Calculated properties

Crystal & Symmetry & System & Method & Remark & Result \\
\hline
amorphous InGaZnO4 of low density (4.75 g/cm³) & - & O atom (bonded to 1 In and 2 Ga; 3.20 Å from the defect) at an O vacancy (charge 0; the missing O was bonded to 1 In, 2 Ga and 1 Zn; nearest metals Ga at 1.6 Å, In at 2.1 Å, Ga at 2.2 Å, Zn at 2.5 Å and Ga at 2.9 Å) & HSE06 on r2SCAN geometries & such values missed their lab check; a learned potential made the glass & ¹⁷O quadrupole coupling C_Q (eQV_zz/h) 5.25 MHz \\
ScSi & Cmcm & Sc excess of 0.2 at.% & r2SCAN + dilute-defect thermodynamics & this method missed its lab check on diffusion in compounds; a lower path may exist & Q_eff for Si vacancy-mediated diffusion, ∥ b, 300 °C (E_f + E_m) 4.50 eV; total effective activation energy Q_b for diffusion parallel to the b axis by the Si antisite/vacancy defect pair at 300 °C, sum of formation and migration terms 11.94 eV; effective activation energy for divacancy-mediated diffusion along the b axis at 300 °C (formation + migration) 5.48 eV; apparent activation energy for b-axis diffusion at 300 °C, Si interstitial mechanism, formation plus migration 6.81 eV \\